Computed values

yttrium indium aluminum oxide (YInAl₂O₆) (R3) by DFT-PBE -> isotropic aggregate V_P 7.274 km s⁻¹, polycrystalline shear wave velocity 3.822 km s⁻¹, Debye temperature derived from elastic moduli 568.2 K
SnCSi₁₀ (C222) by PET-OMAD-S (machine-learned potential) -> G_H 54.46 GPa, Young's modulus (Voigt–Reuss–Hill average) 137.0 GPa, ω_max(Γ) of the simulation cell 663.7 cm-1, alloy formation enthalpy from the I4̄m2 parent compounds CSi₅ and SnSi₅ -27.65 meV per atom, ν (Hill average) 0.257, Vickers hardness (empirical model) 8.224 GPa
GaAl₂BP₄ (Pmm2), B-site Ge, 1 of 4 replaced by rSCAN (remark: doubtful: it includes the strain energy of another functional's geometry) -> energy of substitution -0.28 eV
In₅GaN₃As₃ (P31m) by MACE-MPA-0 (machine-learned potential) -> elastic stiffness coefficient c44 19.53 GPa, ν (Hill average) 0.364, Vickers hardness (empirical model) 3.299 GPa